Q: What does r2SCAN+rVV10 give for Fe₂Mg₂Se₅ [C2]?
A: The net magnetic moment μ is 0.00 μB/atom.

Q: What does HSE give for Cu8Cr4Ge7O24 [P2/m] (remark: the magnetic order is undecided)?
A: The net magnetic moment μ is 0.00 μB/atom.